Calculated properties

PBEsol gives orthorhombic BaBr2 (space group Pnma) (4 GPa) a maximum distance from Ba to its first-shell neighbors of 3.494 Å and a volumetric change of -10.12 %.
PBE predicts that orthorhombic perovskite BaTiO3 (-3% (001) biaxial strain) has a maximum distance from Ba to its first-shell neighbors of 3.123 Å and a perpendicular strain ε_⊥ along the (001) normal of 1.855 %.
PBEsol predicts that BaCo2CN (space group Fmmm) (-3% (001) biaxial strain) has a maximum distance from Ba to its first-shell neighbors of 3.258 Å and a perpendicular strain ε_⊥ along the (001) normal of 2.149 %.
r2SCAN gives BaSrHfTiO6 (space group Cm) (+2% uniaxial strain along [001]) a maximum distance from Ba to its first-shell neighbors of 2.991 Å and an avg. transverse strain ε_T of -0.505 %.
PBE gives Ba2ZrTiO6 (space group Amm2) (+1% biaxial strain in the (100) plane) a maximum distance from Ba to its first-shell neighbors of 3.201 Å and a perpendicular strain ε_⊥ along the (100) normal of -0.641 %.
PBEsol gives ordered Ba0.5Sr0.5TiO3 (space group Amm2) (uniaxially strained by +0.5% along [100]) a maximum distance from Ba to its first-shell neighbors of 2.869 Å.
PBEsol predicts that BaTiO2S (space group Pmm2) (remark: doubtful) has a maximum distance from Ba to its first-shell neighbors of 3.186 Å.
PBE predicts that Ba2Sn intermetallic (space group Pnma) (uniaxially strained by +4.5% along [001]) has a maximum distance from Ba to its first-shell neighbors of 3.717 Å and an avg. transverse strain ε_T of -1.404 %.
PBEsol gives barium phosphide (Ba5P4) (space group Pnma) (uniaxially strained by +0.8% along [001]) a maximum distance from Ba to its first-shell neighbors of 4.008 Å and an avg. transverse strain ε_T of -0.203 %.
PBEsol predicts that barium cadmium fluoride (Ba3CdF8) (space group Pm) (uniaxially strained by +2.4% along [100]) has a maximum distance from Ba to its first-shell neighbors of 2.975 Å and an avg. transverse strain ε_T of -0.612 %.
r2SCAN predicts that BaFe2P2O8 (space group P-1) has a maximum distance from Ba to its first-shell neighbors of 3.586 Å.
LDA gives Ba2InSbSe5 (space group Cmc21) (+3% biaxial strain in the (001) plane) a maximum distance from Ba to its first-shell neighbors of 3.609 Å and a perpendicular strain ε_⊥ along the (001) normal of -3.158 %.
r2SCAN predicts that GdFeO3-type BaZrS3 (+2% (100) biaxial strain) has a maximum distance from Ba to its first-shell neighbors of 3.394 Å and a perpendicular strain ε_⊥ along the (100) normal of -2.375 %.
PBE predicts that barium titanium tin oxide (Ba2TiSnO6) (space group Pmm2) (-2% (001) biaxial strain) has a maximum distance from Ba to its first-shell neighbors of 3.003 Å and a perpendicular strain ε_⊥ along the (001) normal of 1.952 %.
PBE gives BaSr2Ru3O9 (space group P4/mmm) (-3% uniaxial strain along [100]) (remark: doubtful) a maximum distance from Ba to its first-shell neighbors of 2.907 Å.
PBE gives BaNi2P2 (space group I4/mmm) (+2% biaxial strain in the (001) plane) (remark: doubtful) a maximum distance from Ba to its first-shell neighbors of 4.033 Å.